Computed values

r²SCAN+rVV10 predicts that SnKRbSe2S [P-1] has an energy separation between the two highest valence bands of 0.01 eV.